compound & space group & system & method & remark & result \\
\hline
baddeleyite (zirconium oxide) & - & tungsten-for-zirconium substitution (W_Zr), charge +1, spin 1/2, about C1 symmetry, nucleus: Zr with 7 O at 2.04 to 2.27 Å, 3.33 Å from the atom with the most spin & r2SCAN on HSE06 geometries & hardly checked against measurements for such a metal; the isotropic part lacks core polarization; in a test radical the isotropic part was over 25% off the all-electron value & anisotropic component (A∥ − A_iso)/2 of the ⁹¹Zr hyperfine tensor -0.52 MHz \\
bare β-Si3N4(0001) & - & reaction Ti(NMe2)3* → Ti(NMe2)2* + NMe2* (further dissociation; following Ti(NMe2)4 → Ti(NMe2)3* + NMe2*; the grafted Ti is bonded to three N of the surface), 1.50 nm² cell & rev-vdW-DF2//r2SCAN+rVV10 & not checked against measurements; the initial surface has a lower form & ΔEr -1.05 eV \\
one Sc atom on free-standing graphene with a divacancy whose 4 rim atoms are replaced by N and O in turn & - & - & rev-vdW-DF2 on r2SCAN+rVV10 geometries & not checked against measurements; leaving the opening costs more & barrier to cross the sheet from its landing position 0.65 eV \\
clean (100) facet of the cubic polymorph of TaN (distorted structure) & - & C atom (bonded to 3 H and N; one of 8 alike) of intact adsorbed Hf(NMe2)4, coverage 0.65 per nm² & r2SCAN ΔSCF on r2SCAN+rVV10 geometries & not checked against measurements; the thin slab distorts; the surface is metastable, as it has a lower form; the slab is probably too thin, so it may be 0.4 eV off & initial-state part of the C 1s shift (relative to C bonded to 3 H and N in gaseous Hf(NMe2)4, a mean over 8 such atoms, after adding the adsorbate-free surface's work function) 0.92 eV \\
gaseous SeH(hmds) & - & name: (bis(trimethylsilyl)amido)hydridoselenium & ωB97X-D3(BJ) & - & Hirshfeld charge on Se 0.10 e; net Hirshfeld charge on the single-atom hydrogen ligand of the central selenium 0.04 e; q_Hirsh(N(SiMe₃)₂) -0.14 e \\
clean Si(001)-2×1 & - & reaction GeH3CH3(g) → GeH2CH3* + H* (dissociative adsorption) at facing atoms of two dimer rows (bare Si and bare Si), 2.36 nm² cell & transition-state theory on RPBE//r2SCAN+rVV10 & r2SCAN+rVV10 missed its lab check on barriers; a state with two lone dangling bonds may have a lower, spin-polarized form; the saddle may be that of another motion & log10(rate/s⁻¹) per free site from the gas at 1 Torr, 600 °C -0.3; log10(rate/s⁻¹) per free site from the gas at 1 Torr, 800 °C 0.1; log10(rate/s⁻¹) per free site from the gas at 1 Torr, 1000 °C 0.4 \\
otherwise unpassivated Si(001)-(2×1) with Ge in the topmost layer & - & reaction SiHCl* → SiH* + Cl* (decomposition of an adsorbed fragment; the group's Cl moves to a surface Ge atom that is three or more bonds from its site) bridging neighbouring atoms of two dimers in one row (Ge and Ge), 2.36 nm² cell & transition-state theory on HSE06-D3(BJ)//r2SCAN+rVV10 & r2SCAN+rVV10 missed its lab check on barriers; the reference surface relaxed to a lower form & log10 of the rate coefficient for crossing the barrier, in s⁻¹, at 400 °C 5.2; log10 of the rate coefficient for crossing the barrier, in s⁻¹, at 600 °C 6.9; log10 of the rate coefficient for crossing the barrier, in s⁻¹, at 800 °C 8.1; log10 of the rate coefficient for crossing the barrier, in s⁻¹, at 1000 °C 8.8 \\
interstitially incorporated Ag in amorphous Zr2Al2O7 & - & charge 0, mean over cells & DD-PBE0 on r2SCAN geometries & not checked against measurements; a learned potential made the glass; charge or spin leaves the guest in some cells & Em (10 Å, from lowest-energy site) 2.35 eV \\
O dangling bond (backed by one Si) with added H near the interface of SiO2 on Si(001) under 1.5% biaxial compression & - & 5.4 Å into the amorphous SiO2 from interface 1 & HSE06 & one site in one model; a nearby site is lower; a lower state of another sort isn't counted; a lower structure may be missing; this method missed its lab check & passivation reaction energy ΔEr (products minus reactants, H2 molecules as the atom reservoir, EF at mid-gap of Si) -2.49 eV \\
ordered ZnSe0.25S0.75 & P-43m & tantalum-for-zinc substitution (Ta_Zn), an ordered alloy & r2SCAN with HSE06 band edges & - & maximum stable charge state 3 e; lowest stable defect charge state -1 e \\
4H-carborundum & - & complex of a germanium-for-silicon substitution and a carbon monovacancy (Ge_Si–V_C), on the hexagonal site of Si and the quasi-cubic site of C, net spin 0 μB at charge 0 and 1 μB at charge -1, in a metastable form at charge -1 & HISS & such values missed their lab check & vertical emission energy for radiative electron capture at charge state 0 0.05 eV; E_abs for electron photoemission to the conduction band from q = -1 (vertical) 1.24 eV; vertical emission energy for radiative capture of a hole by the defect in charge state -1 2.44 eV; E_abs for hole photoemission to the valence band from q = 0 (vertical) 3.63 eV \\
reaction Al(Me-amd)I* → Al(Me-amd)* + I* on Al-terminated Ni2Al3(10-11) & - & Me-amd: N,N'-dimethylacetamidinate & optB88-vdW//rev-vdW-DF2 & this method puts whole depositions too far uphill & ΔEr (each adsorbed species calculated separately) 0.09 eV \\
pristine platinum (111) substrate & - & Co atom (in C5H5Co; bonded to 5 C, and to 3 Pt of the surface) of the adsorbed product of the step Co(C5H5)(CO)* → Co(C5H5)* + CO* (earlier: CoCp(CO)2 dissociates at its bond to CO), coverage 0.94 per nm² & PBEsol ΔSCF on r2SCAN+rVV10 geometries & its lab check passed, but had no case like this; the program warned about the relaxation's electronic state; its calibration, in a metal, may not carry over; the product may have lower forms; less sure for a transition metal in a compound & Co 2p3/2 core-level binding energy (CLBE, Fermi-level reference, aligned to one measured peak) 778.40 eV \\
silicon-rich hydrogenated amorphous silicon nitride (SiN:H) with 13% H (modelled as Si52N56H16) & - & reaction Si-Si + H2 → Si-H + H-Si of one molecule with one Si-Si bond, at one 2.43 Å bond picked as typical, with the attacked Si bonded to 1 H, 2 N and 1 Si, and the leaving Si to 3 N and 1 Si at angles of 91°, 98° and 145° to the bond, with the molecule beside it, before it reacts & r2SCAN+rVV10 & the glass is a bond-switching model & Bader charge on Si at the site of attack 2.26 e; AIM charge on the departing silicon atom 2.22 e; atoms-in-molecules (AIM) net charge of the molecule's attacking hydrogen -0.02 e; net atomic charge of the transferred H from Bader analysis 0.01 e \\
pristine molybdenum (110) substrate & - & C atom (in C2H6Al; bonded to 3 H and Al, and to Mo of the surface) of the adsorbed product of the step AlHMe2 → AlMe2* + H*, coverage 0.89 per nm² & r2SCAN ΔSCF on r2SCAN+rVV10 geometries & its lab check passed, but had no case like this; the product may have lower forms & C 1s core-level binding energy (CLBE, Fermi-level reference, aligned to one measured peak) 283.36 eV \\
SiH3N(CH3)2* → N(CH3)2* + SiH3* step on Si-terminated TaSi2(10-12) already holding 7.9 CH3* per nm² & - & 1.53 nm² cell & optB88-vdW//rev-vdW-DF2 & the same calculation in rev-vdW-DF2 missed its lab check on clean surfaces' barriers; the layer has a lower arrangement that the search missed; the saddle has no imaginary mode on a rigid slab; the surface itself rearranges; the layer rearranges into a higher form than its reference, and a lower one may exist; it binds differently on the clean surface & transition-state energy relative to that on the clean surface, both referenced to the gas phase 2.14 eV \\
pristine Ir(111) slab & - & band of the scissor of CH2 bonded to C and Zn (one mode per cell) at the reacting site before the step ZnEt* → Zn* + Et* (earlier: ZnEt2 dissociates at its bond to Et), 1.0 nm² cell & PBEsol & not checked against measurements & per-cell infrared absorption intensity for light polarized normal to the surface 0.4 km/mol \\
SiH2Cl2 adsorbed on Ni-terminated δ-Ni2Si(100) (axes b < a < c) precovered with 5.7 Cl per nm² & - & 1.05 nm² cell & r2SCAN+rVV10//rev-vdW-DF2 & the same calculation in rev-vdW-DF2 missed its lab check on clean surfaces; the layer rearranges into a higher form than its reference, and a lower one may exist & energy of adsorption (negative = exothermic) -1.61 eV \\
beta-gallia & C2/m & complex of an aluminum-for-gallium substitution and a beryllium-for-gallium substitution (Al_Ga–Be_Ga), charge +1, spin 1, on the Ga site with 4 O at a mean 1.84 Å and the Ga site with 6 O at a mean 2.00 Å, about C1 symmetry, nucleus: Ga with 4 O at 1.81 to 1.93 Å, 3.37 Å from the atom with the most spin & HSE06 & the isotropic part lacks core polarization & smallest-magnitude principal value of the ⁶⁹Ga hyperfine tensor -31.9 MHz; intermediate-magnitude principal value of the ⁶⁹Ga hyperfine tensor -33.0 MHz; ⁶⁹Ga principal hyperfine coupling constant (largest in magnitude) -34.1 MHz \\
protolytic elimination of CH4 from In(CH3O)(CH3)2 + CH3OH to form In(CH3O)2(CH3) in the gas phase & - & - & ωB97X-D3(BJ) & - & ΔS of reaction at 1 bar and 298 K -29.2 J/(mol K); reaction zero-point energy change ΔE_ZPE -1.7 kJ mol⁻¹ \\
PH3 adsorption complex on clean Nb(110) & - & coverage 0.81 per nm², intact & vdW-DF2 & the same calculation in r2SCAN+rVV10 missed its lab check; partly dissociated, with a bond stretched by over 18%; at best metastable, as a reacted form is lower in r2SCAN+rVV10 & adsorption energy, defined as E(adsorbate/surface) − E(surface) − E(free adsorbate) -0.85 eV \\
As_Ga near the interface of Al2O3-capped, cation-terminated In0.5Ga0.5As(001) & - & 3.1 Å into the In0.5Ga0.5As from interface 1, the upper cation-terminated (001) face of In0.5Ga0.5As against Al2O3, at a site bonded to 4 As & HISS & one site in one model; the defect moves or rebonds away from this site; the same calculation in HSE06 missed its lab check & (+1/0) charge transition level above the VBM of In0.5Ga0.5As 0.54 eV \\
bilayer of CdI2-type ZnBr2 on HfSe2 in parallel AbC BcA stacking (sites lettered from the bottom) & - & sites lettered from the bottom, anions in capitals, strained to a common lattice & optB86b-vdW & not checked against measurements; sensitive to the choice of valence shells & E − E(AbC AbC) 11.18 meV per unit cell; spacing of the atomic planes bounding the van der Waals gap 3.232 Å \\
pristine tantalum (110) substrate & - & surface Ta atom (bonded to 10 Ta, and to Si of the adsorbate; level with the adsorbate-free surface's top heavy atom) beside reacted SiF4 (split into F3Si (on Ta) and F (on Ta)), coverage 0.81 per nm² & r2SCAN ΔSCF on r2SCAN+rVV10 geometries & its lab check passed, but had no case like this; other products may be lower & Ta 4f7/2 core-level binding energy (CLBE, Fermi-level reference, aligned to one measured peak) 21.65 eV; tantalum 4f7/2 core-electron binding energy shift (ΔCEBE) from the same level in the substrate 0.08 eV; initial-state Ta 4f7/2 chemical shift referenced to the substrate signal 0.09 eV; relaxation contribution to the Ta 4f7/2 chemical shift with respect to the substrate peak -0.01 eV \\